First-principles data

When the CaLiSi$_{2}$(102) surface (#62) (Ca-terminated, with Ca and Li beneath) is calculated with r²SCAN, the mean tensile surface stress (τ$_{11}$ + τ$_{22}$)/2 is 0.1 N/m.
We ran r²SCAN on the NiCoSi$_{4}$(101) surface (#123) (terminated by 2 Si, with CoNi beneath) and found that its mean tensile surface stress (τ$_{11}$ + τ$_{22}$)/2 is 0.5 N/m.
When the Ga$_{3}$Ni$_{5}$(221) surface (#65) (NiGa-terminated, with Ni$_{3}$Ga beneath) is calculated with r²SCAN, the mean tensile surface stress (τ$_{11}$ + τ$_{22}$)/2 is 3.7 N/m.
We ran r²SCAN on the C14 Re$_{2}$Nd(10$\bar{1}$1) surface (terminated by a half layer of Re, with NdRe beneath) and found that its mean tensile surface stress (τ$_{11}$ + τ$_{22}$)/2 is 2.3 N/m.
When the Bi$_{4}$Sr$_{10}$O$_{3}$(103) surface (#139) (terminated by a half layer of Sr, with SrO beneath) is calculated with r2SCAN+rVV10, the mean tensile surface stress (τ$_{11}$ + τ$_{22}$)/2 is 0.9 N/m.
We ran r²SCAN on the Os$_{2}$CeB$_{2}$(111) surface (#70) (Ce-terminated, with B beneath) and found that its mean tensile surface stress (τ$_{11}$ + τ$_{22}$)/2 is 1.8 N/m.
When the (001) surface of YbCu (Pnma) (ending in YbCu over YbCu) is calculated with r²SCAN, the mean tensile surface stress (τ$_{11}$ + τ$_{22}$)/2 is 0.5 N/m.
When the alpha-KHF$_{2}$(100) surface (F-terminated, with KH beneath) is calculated with r²SCAN, the mean tensile surface stress (τ$_{11}$ + τ$_{22}$)/2 is -0.1 N/m.
We ran r2SCAN+rVV10 on the Tl$_{3}$PS$_{4}$(001) surface (#62) (S-terminated, with 2 Tl beneath) and found that its mean tensile surface stress (τ$_{11}$ + τ$_{22}$)/2 is 0.3 N/m.
We ran r²SCAN on the Au$_{2}$P$_{3}$(111) surface (#12) (terminated by a half layer of Au, with P beneath) and found that its mean tensile surface stress (τ$_{11}$ + τ$_{22}$)/2 is 0.4 N/m.
When the Al$_{3}$Ni$_{2}$La(111) surface (#63) (La-terminated, with Ni beneath) is calculated with r²SCAN, the mean tensile surface stress (τ$_{11}$ + τ$_{22}$)/2 is 1.8 N/m.
We ran r²SCAN on the Ag$_{2}$Ca(001) surface (#74) (terminated by 2 Ag, with Ca beneath) and found that its mean tensile surface stress (τ$_{11}$ + τ$_{22}$)/2 is 0.9 N/m.
When the IrCr$_{2}$V$_{8}$(40$\bar{3}$) surface (#12) (IrCr2V8-terminated, with IrCr2V8 beneath) is calculated with r²SCAN, the mean tensile surface stress (τ$_{11}$ + τ$_{22}$)/2 is 2.9 N/m.
When the Ba$_{2}$SiTe$_{4}$(001) surface (#11) (Ba-terminated, with Te beneath) is calculated with r2SCAN+rVV10, the mean tensile surface stress (τ$_{11}$ + τ$_{22}$)/2 is 0.3 N/m.
We ran r²SCAN on the In$_{5}$ZnLa(112) surface (#123) (terminated by 2 In, with LaZnIn beneath) and found that its mean tensile surface stress (τ$_{11}$ + τ$_{22}$)/2 is 1.7 N/m.
We ran r2SCAN+rVV10 on the Tl$_{5}$Te$_{2}$Cl(101) surface (#140) (terminated by a half layer of Tl, with Te, Tl, Cl, Tl, Te and 3 Tl beneath) and found that its mean tensile surface stress (τ$_{11}$ + τ$_{22}$)/2 is 0.2 N/m.
When the Sc$_{6}$C$_{2}$NS$_{3}$(001) surface (#12) (terminated by a half layer of S, with 3 Sc beneath) is calculated with r²SCAN, the mean tensile surface stress (τ$_{11}$ + τ$_{22}$)/2 is 0.6 N/m.
We ran r2SCAN+rVV10 on the PdTe$_{5}$(100) surface (#10) (Te-terminated, with Te and PdTe beneath) and found that its mean tensile surface stress (τ$_{11}$ + τ$_{22}$)/2 is 0.9 N/m.
We ran r²SCAN on the (010) surface of Eu2Co(SO4)2(TeO3)2 (P-1) (ending in 2 O over O) and found that its mean tensile surface stress (τ$_{11}$ + τ$_{22}$)/2 is 0.4 N/m.
We ran r²SCAN on the (010) surface of MgGa2S4 (C2/c) (ending in MgS2 over Ga2S2) and found that its mean tensile surface stress (τ$_{11}$ + τ$_{22}$)/2 is -0.1 N/m.
We ran r²SCAN on the AuPt$_{4}$Ca(110) surface (#216) (terminated by a half layer of Pt, with CaPt$_{2}$Au beneath) and found that its mean tensile surface stress (τ$_{11}$ + τ$_{22}$)/2 is 1.0 N/m.
We ran r²SCAN on the (10-10) surface of YNi3Al9 (R32) (ending in Al over Y2Ni6Al16) and found that its mean tensile surface stress (τ$_{11}$ + τ$_{22}$)/2 is 2.0 N/m.
We ran r²SCAN on the Pb$_{2}$NbO$_{8}$Se$_{2}$Cl(100) surface (#4) (O-terminated, with Se beneath) and found that its mean tensile surface stress (τ$_{11}$ + τ$_{22}$)/2 is 0.4 N/m.
When the Mn$_{2}$CaP$_{2}$(103) surface (#139) (Mn-terminated, with P beneath) is calculated with r²SCAN, the mean tensile surface stress (τ$_{11}$ + τ$_{22}$)/2 is 1.5 N/m.